First-principles data

* second transition state for Si–O bond cleavage in the SiO2 cluster model Si(OSiH3)3-OSiH3 by H3PO4 and H3O⁺ in aqueous solution, 3 further explicit waters, etchant at 1 mol/L, its parts already together, associative path; at this point: Si-O breaks: ωB97M-V/SMD//B3LYP-D4 Si-O Wiberg bond order (bond to the leaving group) 0.22, intrinsic atomic orbital charge on the central Si 1.89 e, intrinsic atomic orbital charge on the leaving O -0.85 e
* transition state 3 in the aqueous-phase Si–O scission of the SiO2 model cluster Si(OH)F2-OSiH3 by HF, 6 further explicit waters, etchant at 1 mol/L, associative path; at this point: Si-O breaks: ωB97M-V/SMD//B3LYP-D4 Si-O Wiberg bond order (bond to the leaving group) 0.12, intrinsic atomic orbital charge on the central Si 2.08 e, intrinsic atomic orbital charge on the leaving O -0.90 e
* the third transition state in the aqueous cleavage of the Si-O bond of SiF3-OTi(OH)3 (a cluster model of a silicate of Ti) by OH⁻, 3 further explicit waters, etchant at 1 mol/L, associative path; at this point: H transfer: ωB97M-V/SMD//B3LYP-D4 Si-O Wiberg bond order (bond to the leaving group) 0.53, intrinsic atomic orbital charge on the central Si 1.93 e, intrinsic atomic orbital charge on the leaving O -0.77 e